First-principles data

Mn2InSbO6 in No. 146, constrained to the Mg2InSbO6 lattice by r2SCAN → total magnetic moment per atom 1.0 Bohr magnetons per atom
LaPdMnGe2 in No. 119, P = 5 GPa by BEEF-vdW → total magnetic moment per atom 0.8 Bohr magnetons per atom